DFT results

| Compound | Space group | Theory | Incompressibility [GPa] |
|---|---|---|---|
| rhenium tetraboride | P6₃/mmc | optB88-vdW | 303 |